the gas-phase dissociative electron attachment e⁻ + Rh(CO)(N2) → Rh(CO)⁻ + N2 was studied in r2SCAN-D4//ωB97X-D3(BJ) (remark: not checked against measurements), where its 0 K thermochemical limit for the reaction equals -0.41 eV.
Within PBE0-D3(BJ)//ωB97X-D3(BJ), the gas-phase electron-impact dissociative ionization CuF(NH<sub>2</sub>) + e⁻ → F⁺ + Cu(NH<sub>2</sub>) + 2e⁻ (remark: not checked against measurements; the double hybrid and the other functionals disagree) is found to have a 0 K thermochemical limit for the reaction of 21.71 eV.
the gas-phase dissociative ionization e⁻ + MgH(OEt) → MgH + OEt⁺ (rearranged) + 2 e⁻ was studied in CCSD(T)//ωB97X-D3(BJ) (remark: not checked against measurements), where its 0 K thermochemical limit for the reaction equals 10.59 eV.
Within r2SCAN-D4//ωB97X-D3(BJ), the gas-phase dissociative ionization e⁻ + HfCl2(OMe) → HfCl2 + OCH3⁺ (rearranged) + 2 e⁻ (remark: not checked against measurements) is found to have a 0 K thermochemical limit for the reaction of 12.75 eV.
the gas-phase ion-pair formation e⁻ + InMe2(StBu) → InMe2⁺ + StBu⁻ + e⁻ was studied in r2SCAN-D4//ωB97X-D3(BJ) (remark: not checked against measurements), where its 0 K thermochemical limit for the reaction equals 7.01 eV.
the dissociative attachment process e + IrCl2Br → Cl⁻ + IrClBr in the gas phase was studied in CCSD(T)//ωB97X-D3(BJ) (remark: not checked against measurements), where its 0 K thermochemical limit for the reaction equals -1.04 eV.
Within PBE0-D3(BJ)//ωB97X-D3(BJ), the gas-phase dissociative electron attachment e⁻ + TaMe2 → TaMe + CH3⁻ (remark: not checked against measurements) is found to have a 0 K thermochemical limit for the reaction of 3.21 eV.
F-atom loss on electron ionization of gaseous IrHF (products: IrH⁺ + F + 2 e⁻) was studied in CCSD(T)//ωB97X-D3(BJ) (remark: not checked against measurements; a ground state's spin is unsure), where its 0 K thermochemical limit for the reaction equals 12.64 eV.
Within CCSD(T)//ωB97X-D3(BJ), the gas-phase dissociative ionization e⁻ + EtCHO → CH3CH2CO⁺ + H + 2 e⁻ (parent molecule: propanal) is found to have a 0 K thermochemical limit for the reaction of 10.53 eV.
Within CCSD(T)//ωB97X-D3(BJ), the gas-phase ion-pair formation e⁻ + AlMe2(OiPr) → AlMe2⁺ + OiPr⁻ + e⁻ (remark: not checked against measurements) is found to have a 0 K thermochemical limit for the reaction of 9.53 eV.
Within B2GP-PLYP-D3(BJ)//ωB97X-D3(BJ), the gas-phase ion-pair formation e⁻ + AlMeI → AlI⁺ + CH3⁻ + e⁻ (remark: not checked against measurements) is found to have a 0 K thermochemical limit for the reaction of 10.16 eV.
Within PBE0-D3(BJ)//ωB97X-D3(BJ), the Zn⁺ + SiH<sub>3</sub>⁻ ion-pair channel in electron collisions with gas-phase Zn(SiH<sub>3</sub>) (remark: not checked against measurements) is found to have a 0 K thermochemical limit for the reaction of 8.66 eV.
fragmentation of a free HfH molecule into atomic hafnium and the H⁻ anion upon electron capture was studied in B2GP-PLYP-D3(BJ)//ωB97X-D3(BJ) (remark: not checked against measurements; an atom's spin-orbit lowering may be too small), where its 0 K thermochemical limit for the reaction equals 2.14 eV.
the gas-phase dissociative electron attachment e⁻ + RuCpH → RuCp⁻ + H was studied in CCSD(T)//ωB97X-D3(BJ) (remark: not checked against measurements; some of this molecule's thresholds have a large triples correction; a ground state's spin is unsure), where its 0 K thermochemical limit for the reaction equals 2.75 eV.
the gas-phase dissociative electron attachment e⁻ + YH(vinyl)2 → YH(vinyl) + C2H3⁻ was studied in ωB97M-V//ωB97X-D3(BJ) (remark: not checked against measurements), where its 0 K thermochemical limit for the reaction equals 2.93 eV.
Within PBE0-D3(BJ)//ωB97X-D3(BJ), dissociative electron attachment to gas-phase WF<sub>3</sub>Cl yielding F⁻ and WF<sub>2</sub>Cl (remark: not checked against measurements; a ground state's spin is unsure) is found to have a 0 K thermochemical limit for the reaction of 1.69 eV.
the gas-phase dissociative ionization e⁻ + SiH3(iPr) → SiH2(iPr)⁺ + H + 2 e⁻ was studied in r2SCAN-D4//ωB97X-D3(BJ) (remark: not checked against measurements), where its 0 K thermochemical limit for the reaction equals 10.77 eV.
the gas-phase dissociative ionization e⁻ + SiPhCl3 → SiCl3⁺ + Ph + 2 e⁻ was studied in ωB97M-V//ωB97X-D3(BJ) (remark: not checked against measurements), where its 0 K thermochemical limit for the reaction equals 12.20 eV.
the gas-phase dissociative ionization e⁻ + Hf(NMe2)2(OH) → Hf(NMe2)(OH) + NMe2⁺ + 2 e⁻ was studied in r2SCAN-D4//ωB97X-D3(BJ) (remark: not checked against measurements; a ground state's spin is unsure; the ion is taken intact, though it has a lower isomer), where its 0 K thermochemical limit for the reaction equals 12.61 eV.
Within PBE0-D3(BJ)//ωB97X-D3(BJ), the polar dissociation of an isolated Ta(OH)<sub>4</sub> molecule to Ta(OH)<sub>3</sub>⁺ and OH⁻ by electron impact (remark: not checked against measurements) is found to have a 0 K thermochemical limit for the reaction of 9.05 eV.
Within ωB97M-V//ωB97X-D3(BJ), the reaction Mo(NH<sub>2</sub>)<sub>4</sub>(g) + e⁻ → Mo(NH<sub>2</sub>)<sub>3</sub>⁺(g) + NH<sub>2</sub>(g) + 2e⁻ (remark: not checked against measurements) is found to have a 0 K thermochemical limit for the reaction of 9.75 eV.
Within B2GP-PLYP-D3(BJ)//ωB97X-D3(BJ), the reaction Fe(CO)<sub>2</sub>(NO)<sub>2</sub>(g) + e⁻ → Fe(CO)(NO)<sub>2</sub>⁺(g) + CO(g) + 2e⁻ (remark: not checked against measurements) is found to have a 0 K thermochemical limit for the reaction of 8.56 eV.
Within r2SCAN-D4//ωB97X-D3(BJ), I-atom loss on electron ionization of gaseous CHClI<sub>2</sub> (products: CHClI⁺ + I + 2 e⁻) is found to have a 0 K thermochemical limit for the reaction of 9.74 eV.
the gas-phase ion-pair formation e⁻ + Zr(NCO)(OMe)3 → Zr(NCO)(OMe)2⁺ + OCH3⁻ + e⁻ was studied in B2GP-PLYP-D3(BJ)//ωB97X-D3(BJ) (remark: not checked against measurements), where its 0 K thermochemical limit for the reaction equals 9.82 eV.
Within r2SCAN-D4//ωB97X-D3(BJ), the gas-phase electron-impact dissociative ionization Si<sub>2</sub>Cl<sub>6</sub> + e⁻ → Cl⁺ + Si(SiCl<sub>3</sub>)Cl<sub>2</sub> + 2e⁻ (remark: not checked against measurements) is found to have a 0 K thermochemical limit for the reaction of 17.51 eV.
Within r2SCAN-D4//ωB97X-D3(BJ), the gas-phase dissociative electron attachment e⁻ + GeHEt2 → GeHEt + C2H5⁻ (remark: not checked against measurements) is found to have a 0 K thermochemical limit for the reaction of 2.39 eV.
the gas-phase dissociative ionization e⁻ + SnEt2 → SnEt + C2H5⁺ + 2 e⁻ was studied in PBE0-D3(BJ)//ωB97X-D3(BJ) (remark: not checked against measurements), where its 0 K thermochemical limit for the reaction equals 10.24 eV.
the gas-phase electron-impact dissociative ionization Si(SiH<sub>3</sub>)F<sub>3</sub> + e⁻ → F⁺ + Si(SiH<sub>3</sub>)F<sub>2</sub> + 2e⁻ was studied in ωB97M-V//ωB97X-D3(BJ) (remark: not checked against measurements), where its 0 K thermochemical limit for the reaction equals 24.26 eV.
the gas-phase dissociative ionization e⁻ + SiCl(NMe2) → SiCl⁺ + NMe2 + 2 e⁻ was studied in CCSD(T)//ωB97X-D3(BJ) (remark: not checked against measurements), where its 0 K thermochemical limit for the reaction equals 11.39 eV.
the gas-phase electron-impact dissociative ionization Mo(O)H<sub>2</sub> + e⁻ → H⁺ + Mo(O)H + 2e⁻ was studied in ωB97M-V//ωB97X-D3(BJ) (remark: not checked against measurements), where its 0 K thermochemical limit for the reaction equals 16.43 eV.
Within B2GP-PLYP-D3(BJ)//ωB97X-D3(BJ), the gas-phase dissociative electron attachment e⁻ + ZrCp(NMe2) → Zr(NMe2)⁻ + Cp (remark: not checked against measurements; spin-contaminated) is found to have a 0 K thermochemical limit for the reaction of 4.24 eV.
the reaction Nb(NH<sub>2</sub>)<sub>4</sub>(g) + e⁻ → Nb(NH<sub>2</sub>)<sub>3</sub>⁻(g) + NH<sub>2</sub>(g) was studied in CCSD(T)//ωB97X-D3(BJ) (remark: not checked against measurements; a ground state's spin is unsure), where its 0 K thermochemical limit for the reaction equals 3.75 eV.